DFT results

We ran MACE-MPA-0 (machine-learned potential) on CoAuTl₂Al₂ (R-3m) and found that its lowest zone-centre optic mode frequency (negative when imaginary) is 48.85 cm-1. We ran SevenNet-l3i5 (machine-learned potential) on ordered FeS₀.₅Te₀.₅ (P-6m2) (remark: doubtful: it relaxed to a cell whose proportions differ from the given one's by over 8%) and found that its lowest zone-centre optic mode frequency (negative when imaginary) is -92.07 cm-1. When ordered Mg₀.₅Zn₀.₅S₀.₂₅Te₀.₇₅ (Pmm2) is calculated with PET-OMat-S (machine-learned potential), the lowest zone-centre optic mode frequency (negative when imaginary) is 43.29 cm-1. We ran PET-OMAD-S (machine-learned potential) on copper aluminum ditelluride (CuAlTe₂) (P3m1) (-3% biaxial strain in the (0001) plane) and found that its lowest zone-centre optic mode frequency (negative when imaginary) is 32.78 cm-1. We ran PET-OMat-S (machine-learned potential) on Ca2AuGe (Amm2) and found that its lowest zone-centre optic mode frequency (negative when imaginary) is 76.93 cm-1. When 3R-tungsten disulfide (R3m) (+3.6% shear strain between [1-100] and [0001]) is calculated with PBE+D3(BJ), the lowest zone-centre optic mode frequency (negative when imaginary) is 294.5 cm-1. We ran PET-OMAD-S (machine-learned potential) on ordered Cd₀.₅Zn₀.₅S (P3m1) (-2% biaxial strain in the (11-20) plane) and found that its lowest zone-centre optic mode frequency (negative when imaginary) is 49.07 cm-1. We ran MACE-MPA-0 (machine-learned potential) on Al₂PbSnO₆ (P4/mmm) and found that its lowest zone-centre optic mode frequency (negative when imaginary) is -293.3 cm-1. We ran PET-MAD-S 1.6 (machine-learned potential) on NaBiSe2 (R-3m) and found that its lowest zone-centre optic mode frequency (negative when imaginary) is 65.83 cm-1. When ordered Na₀.₅Li₀.₅Cl (R-3m) is calculated with DFT-PBE, the lowest zone-centre optic mode frequency (negative when imaginary) is 105.9 cm-1, the average ε∞ is 2.693, the mean long-wavelength refractive index is 1.641 and the optical birefringence (extraordinary minus ordinary) is -0.003. We ran MACE-MPA-0 (machine-learned potential) on CaPbTi₂O₆ (I4mm) and found that its lowest zone-centre optic mode frequency (negative when imaginary) is -50.29 cm-1. When a sheet of SnO (+4% biaxial strain in its plane) is calculated with DFT (LDA), the lowest zone-centre optic mode frequency (negative when imaginary) is 103.8 cm-1. When SnZr₅N₈ (R-3m) is calculated with MACE-MPA-0 (machine-learned potential), the lowest zone-centre optic mode frequency (negative when imaginary) is 35.08 cm-1. We ran MACE-MPA-0 (machine-learned potential) on SrBiCuS₃ (Cmcm) and found that its lowest zone-centre optic mode frequency (negative when imaginary) is 25.05 cm-1. We ran DFT-PBE on cubic CsO4Cl (F-43m) and found that its lowest zone-centre optic mode frequency (negative when imaginary) is 23.12 cm-1, its average ε∞ is 2.091, its mean long-wavelength refractive index is 1.446 and its optical birefringence (extraordinary minus ordinary) is 0.000. As measured, CsO4Cl (Pnma) has a refractive index of 1.48 (at 589 nm). When CuInSn (I4mm) is calculated with PET-OMat-S (machine-learned potential), the lowest zone-centre optic mode frequency (negative when imaginary) is 39.52 cm-1. When L10 AuAg (P4/mmm) (-3% uniaxial strain along [100]) is calculated with MACE-MPA-0 (machine-learned potential), the lowest zone-centre optic mode frequency (negative when imaginary) is 81.30 cm-1. We ran DFT-PBEsol on TlKAs2F12 (P-1) and found that its lowest zone-centre optic mode frequency (negative when imaginary) is 24.08 cm-1. We ran SevenNet-0+D3(BJ) (machine-learned potential) on 1T-tin diselenide (P-3m1) (+3% uniaxial strain along [1-100]) and found that its lowest zone-centre optic mode frequency (negative when imaginary) is 117.3 cm-1. We ran PET-OMat-S (machine-learned potential) on GeVN₂F₂ (Pm) and found that its lowest zone-centre optic mode frequency (negative when imaginary) is -59.90 cm-1. We ran optB88-vdW on AuCu3-type YSn₃ (-2.4% uniaxial strain along [111]) and found that its lowest zone-centre optic mode frequency (negative when imaginary) is 66.67 cm-1. We ran GFN1-xTB (tight binding) on ordered Sn₀.₂₅Si₀.₂₅Ge₀.₅ (I-42d) and found that its lowest zone-centre optic mode frequency (negative when imaginary) is 40.58 cm-1. We ran PET-OMat-S (machine-learned potential) on hexagonal nickel selenide (at 7.5 GPa) and found that its lowest zone-centre optic mode frequency (negative when imaginary) is 121.7 cm-1. When half-Heusler MgCuSb (+1.5% biaxial strain in the (001) plane) is calculated with PET-MAD-S 1.6 (machine-learned potential), the lowest zone-centre optic mode frequency (negative when imaginary) is 155.3 cm-1. When Cd2SSe (P-4m2) is calculated with PET-OMat-S (machine-learned potential), the lowest zone-centre optic mode frequency (negative when imaginary) is 47.95 cm-1. We ran PET-OMAD-S (machine-learned potential) on Ga₂NP (P3m1) and found that its lowest zone-centre optic mode frequency (negative when imaginary) is 90.24 cm-1. When a two-dimensional (2D) nanosheet of PbZnSe₂ (+3% biaxial strain in its plane) is calculated with DFT-PBE, the lowest zone-centre optic mode frequency (negative when imaginary) is 19.91 cm-1. We ran PET-OMat-S (machine-learned potential) on cubic Laves phase HfZn₂ and found that its lowest zone-centre optic mode frequency (negative when imaginary) is 100.4 cm-1. We ran PET-OMat-S (machine-learned potential) on Ga₃Al₃As₅Sb (P3m1) (+2% biaxial strain in the (0001) plane) and found that its lowest zone-centre optic mode frequency (negative when imaginary) is 37.30 cm-1. When RbCuMgF4 (P4/mmm) is calculated with DFT-PBEsol, the lowest zone-centre optic mode frequency (negative when imaginary) is -56.60 cm-1. We ran PBE+D3(BJ) on WSSe (P-3m1) (-2.4% uniaxial strain along [1-100]) and found that its lowest zone-centre optic mode frequency (negative when imaginary) is 27.66 cm-1. When Mg₄SnN₄ (P-43m) is calculated with DFT-PBE (remark: doubtful), the lowest zone-centre optic mode frequency (negative when imaginary) is 118.7 cm-1.